[r2SCAN] Ba8GeIn2 in C2/m: saturation magnetization = 0.046 T, spin polarization of the density of states at the Fermi level = 85 %
[r2SCAN+U] NiPO4 in C2: saturation magnetization = 0.16 T, spin polarization of the density of states at the Fermi level = 100 %
[r2SCAN+U] CuF4Na2 in P21/c: saturation magnetization = 0.14 T
[r2SCAN] GaLa2Ni9 in Cmmm: saturation magnetization = 0.12 T, spin polarization of the density of states at the Fermi level = -43 %
[r2SCAN] AgCu2S4Ti in I-42m: saturation magnetization = 0.061 T, spin polarization of the density of states at the Fermi level = -35 %
[r2SCAN+rVV10] FI3Pu2 in C2/m: saturation magnetization = 0.66 T
[r2SCAN] Sr3YTi2O9 in P-3m1: saturation magnetization = 0.058 T, spin polarization of the density of states at the Fermi level = -93 %
[r2SCAN+rVV10] Cl4EuZn in I41/a: saturation magnetization = 0.56 T